DFT results

| crystal | space group | case | method | remark | formation energy [eV atom⁻¹] | expt. |
|---|---|---|---|---|---|---|
| ordered MnSe₀.₇₅Te₀.₂₅ | Amm2 | sheet, 1L | DFT (LDA) | doubtful: it includes the strain energy of another functional's geometry | -0.13 | - |
| ordered In₀.₄Ga₀.₄Al₀.₂P | Imm2 | - | TPSS | doubtful: it includes the strain energy of another functional's geometry | -0.35 | - |
| LiZrTa | P6₃/mmc | - | DFT-PBE | - | 0.34 | - |
| AlB₃N₄ | - | sheet | rVV10 | doubtful: it includes the strain energy of another functional's geometry | -0.93 | - |
| BiGaTa₂Se₈ | P2 | sheet, 1L | DFT-PBE | doubtful: it includes the strain energy of another functional's geometry | -0.55 | - |
| orthorhombic ZnGeN₂ | - | - | DFT-PBE | doubtful: it includes the strain energy of another functional's geometry | -0.20 | - |
| Ta3Nb2C5 | I4/mmm | - | DFT-PBEsol | doubtful: it includes the strain energy of another functional's geometry | -0.65 | - |
| ordered SnS₁.₂₅Se₀.₇₅ | Cm | - | DFT-PBE | doubtful: it includes the strain energy of another functional's geometry | -0.27 | - |
| Ga₂CO | P3m1 | - | PBEsol+D3(BJ) | doubtful: it includes the strain energy of another functional's geometry | -0.44 | - |
| NiPt2Fe3 | C2/m | - | DFT-PBE | - | -0.08 | - |
| In4Ga2PAs5 | Cm | - | DFT-PBEsol | - | -0.22 | - |
| scheelite LuVO₄ | - | - | DFT-PBE | doubtful: it includes the strain energy of another functional's geometry | -2.92 | - |
| ZrFePdSi2 | I-4m2 | - | PBE+rVV10L | doubtful: it includes the strain energy of another functional's geometry | -0.70 | - |
| TiCoSi | P-62m | - | DFT (LDA) | doubtful: it includes the strain energy of another functional's geometry | -0.80 | - |
| Cd3Mg3S4Se2 | P3m1 | - | DFT (LDA) | - | -0.97 | - |
| IrSi₂ | Fm3̄m | - | DFT (LDA) | doubtful: it includes the strain energy of another functional's geometry | -0.56 | - |
| W3S5Te | Cm | sheet, 1 layer | DFT-PBEsol | doubtful: it includes the strain energy of another functional's geometry | -0.74 | - |
| MoPt | Pmma | - | DFT (LDA) | - | -0.37 | - |
| Mo₃ReS₅Te₃ | Cm | - | DFT-PBEsol | doubtful: it includes the strain energy of another functional's geometry | -0.55 | - |
| TiBiRu2O6 | R3 | - | DFT-r2SCAN | doubtful: it includes the strain energy of another functional's geometry | -1.58 | - |
| wurtzite MgTe | - | - | DFT-PBE | - | -0.88 | formation enthalpy -208 kJ/mol (wurtzite (B4), 298 K) |
| Ni₂PSbS₂ | P2₁ | - | SevenNet-l3i5 (machine-learned potential) | - | -0.33 | - |
| ordered Si₀.₅Ge₀.₂₅Sn₀.₂₅ | R3m | - | PET-OMAD-S (machine-learned potential) | - | 0.11 | - |
| K2SeS2 | Cmc21 | - | DFT-PBEsol | - | -0.83 | - |
| GeSb₂Se₂Te₂ | R3m | - | rev-vdW-DF2 | - | -0.17 | - |
| TiSnS4 | C2/m | sheet, 1 layer | PET-OMat-S (machine-learned potential) | doubtful: it includes the strain energy of another functional's geometry | -0.77 | - |
| Ru₄Co₃ | R3̄m | - | DFT-r2SCAN | doubtful: it includes the strain energy of another functional's geometry | 0.25 | - |
| LuLaTe₆ | Amm2 | sheet, 1L | PET-OMat-S (machine-learned potential) | doubtful: it includes the strain energy of another functional's geometry | -0.94 | - |
| ordered Sn₀.₂₅Ge₀.₂₅Si₀.₅O₂ | Immm | - | MACE-MPA-0+D3(BJ) (machine-learned potential) | - | -2.31 | - |
| ordered Ga₀.₂Al₀.₈P | I4̄ | - | DFT-PBEsol | - | -0.54 | - |
| BiRuO3 | R3c | - | DFT-r2SCAN | doubtful: it includes the strain energy of another functional's geometry | -1.03 | - |
| TaMo₂WCN₃ | P3m1 | - | PET-OMat-S (machine-learned potential) | - | -0.49 | - |